{"formula": "D022 VAl3", "sg": "I4/mmm", "case": "Rh substituting for Al (site 2 of 2), 1 in 27", "xc": "HSE12s", "density of states within about 0.4 eV of the Fermi level [states/eV per atom]": 0.352}
{"formula": "MgAgO₂", "sg": "Cmmm, no. 65", "xc": "revTPSS", "density of states within about 0.4 eV of the Fermi level [states/eV per atom]": 0.267}
{"formula": "Ta5Ru3", "sg": "P4/mmm", "case": "Nb substituting for Ta (site 3 of 3), 1 in 20", "xc": "PBEsol", "density of states within about 0.4 eV of the Fermi level [states/eV per atom]": 0.978}
{"formula": "CeAl₂Ge₂", "sg": "P3̄m1, no. 164", "case": "neutral Al-site vacancy, 30-atom cell", "xc": "HSEsol", "remark": "doubtful: the cells may be in different spin or electronic states, so their differences needn't come from the stated change", "density of states within about 0.4 eV of the Fermi level [states/eV per atom]": 0.224, "spin polarisation near the Fermi level [%]": 3.65, "net spin moment of the cell [μB]": 6.268, "largest spin moment on one atom [μB]": 0.982}
{"formula": "LaAu₄ZnAl₂", "sg": "R3̄m, no. 166", "case": "neutral Al-site vacancy, 32-atom cell", "xc": "PBEsol", "density of states within about 0.4 eV of the Fermi level [states/eV per atom]": 0.395}
{"formula": "MgYPt₂P₂", "sg": "P6₃/mmc, no. 194", "case": "Lu replacing Y, 1 in 6", "xc": "BEEF-vdW", "density of states within about 0.4 eV of the Fermi level [states/eV per atom]": 0.358}
{"formula": "MgGa₅O₈", "sg": "F4̄3m, no. 216", "case": "N replacing O (next to 4 Ga), 6.25% N", "xc": "r2SCAN", "density of states within about 0.4 eV of the Fermi level [states/eV per atom]": 0.050}
{"formula": "CoPt3Cu2", "sg": "Pmm2", "case": "neutral Co vacancy, 36-atom cell", "xc": "r2SCAN", "density of states within about 0.4 eV of the Fermi level [states/eV per atom]": 0.764, "spin polarisation near the Fermi level [%]": -21.77, "net spin moment of the cell [μB]": 13.9, "largest spin moment on one atom [μB]": 2.180}